Simulation summary

Formula & Functional & Remark & E$_{m}$(Al_Cu–V_Cu) along [3$\bar{2}$$\bar{1}$] [eV] & E$_{m}$(Al_Cu–V_Cu) along [14$\bar{5}$] [eV] \\
\hline
Al diffusion along the Σ7 (111) twist grain boundary in fcc Cu & r²SCAN & this method missed its lab check & 0.89 & 0.90 \\